| Compound | System | Method | Remark | Final-state relaxation term in BE(O 1s) − BE(substrate O 1s) [eV] |
|---|---|---|---|---|
| hydroxyl-covered wurtzite-type ZnO(0001) bearing 5.6 bridge-bonded OH groups per square nanometer | surface O atom (bonded to H and Zn, and to Al of the adsorbate; 0.7 Å above the adsorbate-free surface's top heavy atom) beside the adsorbed product of the step O-H* + AlCl3 → O-AlCl2* + HCl, θ = 0.92 nm⁻² | r²SCAN ΔSCF on r²SCAN+rVV10 geometries | its lab check passed, but had no case like this; the slab has an unscreened polarization field; the product may have lower forms | 1.64 |